First-principles data

## stannite-type Cu2CdSnTe4, manganese incorporated on the copper sublattice (Mn(Cu)), 6.25% Mn
DFT-PBEsol results
remark: doubtful: the moment doesn't fit the electron count, so bands are partly filled on this k-mesh
total spin magnetic moment of the cell: 4.75 μB
largest atomic spin magnetic moment: 4.091 μB